MnOF in Pnma was studied in PBE, where its formation energy equals -1.96 eV/atom.
InOCl in Pmmn was studied in optB86b-vdW, where its formation energy equals -1.54 eV/atom.
Sm4Tl3Si2 in Cmmm was studied in PBEsol, where its formation energy equals -0.59 eV/atom.
Na2Au3In in R-3m was studied in r2SCAN, where its formation energy equals -0.38 eV/atom.
Li3GaI6 in C2/m was studied in r²SCAN+rVV10, where its formation energy equals -1.01 eV/atom.
Within r2SCAN, HfCo5 in F-43m is found to have a formation energy of -0.12 eV/atom.
Within r²SCAN+U, Mn2FeCrO6 in Ibca is found to have a formation energy of -2.00 eV/atom.
Li2Rh3 in Pnma was studied in r²SCAN+rVV10, where its formation energy equals 0.03 eV/atom.
Na2NpF6 in P321 was studied in r²SCAN+rVV10, where its formation energy equals -3.62 eV/atom.
Within r2SCAN, Ca6MgNiSn in Immm is found to have a formation energy of -0.21 eV/atom.
Within r2SCAN, YbHf2Ta3Ge3 in I4/mmm is found to have a formation energy of -0.60 eV/atom.
Within r²SCAN+U, Na2NiTiO4 in P2/m is found to have a formation energy of -2.30 eV/atom.
CsAuBrCl2 in I4/mmm was studied in r²SCAN+rVV10, where its formation energy equals -1.21 eV/atom.
cubic perovskite KMnF3 was studied in r²SCAN+rVV10, where its formation energy equals -3.03 eV/atom.
Within r²SCAN+rVV10, TlCuAu4S3 in Ibam is found to have a formation energy of -0.14 eV/atom.
Eu2IrPd in Fm-3m was studied in r2SCAN, where its formation energy equals -0.48 eV/atom.
K7Mn2O6I3 in Cm was studied in r2SCAN, where its formation energy equals -1.84 eV/atom.
Within r²SCAN+U, Zn2Fe3O8 in R-3m is found to have a formation energy of -1.35 eV/atom.
Within PBE, K2NaScF6 double perovskite is found to have a formation energy of -3.31 eV/atom.
RbTlPb2Se6 in P1 was studied in r2SCAN, where its formation energy equals -0.42 eV/atom.
Within r2SCAN, Ba2SrV2O8 in R3m is found to have a formation energy of -3.13 eV/atom.
Within r2SCAN, MgIrIn2 in P42/mnm is found to have a formation energy of -0.38 eV/atom.
Mn4Si in Immm was studied in r2SCAN, where its formation energy equals -0.13 eV/atom.
Within r²SCAN+rVV10, Ag2AuSbTe3 in Cc is found to have a formation energy of -0.06 eV/atom.